DFT (PBEsol) run on HfNiSi2 (Pmn21), (100) surface, film thickness 3.8 Å finished: E_vac − EF = 4.47 eV